Simulation summary

hydroxylated anatase TiO2(001) slab with 4.7 terminally bound OH per nm² of surface, Mo atom (bonded to 6 F, and to O of the surface) of intact adsorbed MoF6, adsorbate coverage of 0.78 per nm² | r2SCAN+rVV10 (remark: the real surface's full reconstruction is left out; at best metastable, as a reacted form is lower) | shortest bond length Mo-F: 1.83 Å | longest bond length Mo-F: 2.06 Å | bond length Mo-O (to the surface): 1.87 Å | height above the adsorbate-free surface's top heavy atom: 1.0 Å